DFT results

## Sr2MnO3I [P4/nmm]
r²SCAN+rVV10 results
mass density: 5.30 g/cc
energy above the convex hull of competing phases: 31 meV atom⁻¹
atomization energy per atom: 5.06 eV atom⁻¹
N(E_F): 0.16 per eV per atom

## Co4PtGe [Amm2]
r²SCAN results
atomic volume: 12.1 Å³ per atom

## ordered Cd0.5Zn0.5P2 [Pc]
r²SCAN results
mass density: 3.90 g/cc
energy above the convex hull of competing phases: 18 meV atom⁻¹
atomization energy per atom: 2.93 eV atom⁻¹

## Na3InV2O8 [Pnnm], neutral O vacancy, O-rich
r²SCAN results
defect formation energy: 4.98 eV

## Na2Pd2N [P4/mmm]
r²SCAN results
mass density: 5.76 g/cc
energy above the convex hull of competing phases: 164 meV atom⁻¹
atomization energy per atom: 3.02 eV atom⁻¹
N(E_F): 0.44 per eV per atom

## FeWN2 [P63mc]
r²SCAN results
mass density: 11.34 g/cc
energy above the convex hull of competing phases: 32 meV atom⁻¹
atomization energy per atom: 5.95 eV atom⁻¹
N(E_F): 0.09 per eV per atom

## Al34(NH)4(NH2)N31 [Cm]
r²SCAN results
mass density: 3.13 g/cc
energy above the convex hull of competing phases: 22 meV atom⁻¹
atomization energy per atom: 5.53 eV atom⁻¹

## CsTh2As2P [P-3m1]
r²SCAN+rVV10 results
mass density: 6.75 g/cc
energy above the convex hull of competing phases: 35 meV atom⁻¹
atomization energy per atom: 5.18 eV atom⁻¹

## cubic NiP2 [Pa-3], (100) surface, no spin
LDA results
work function φ: 5.03 eV

## PbS2 (lead(IV) sulfide) [P-3m1], (10-10) face
r²SCAN+rVV10 results
surface energy σ: 0.25 J/m^2

## Ca2Fe2O5 [Ima2], ion: Cu, by: interstitial, directions: 1
r²SCAN (on a learned potential's structures, which DFT didn't relax again where its forces were small, with any size correction from that potential's own relaxations) results
lowest energy barrier for long-range migration of interstitial Cu: 0.43 eV

## RbScTe2 [R-3m], elements: metals
r²SCAN+rVV10 results
lowest antisite pair formation energy: 3.79 eV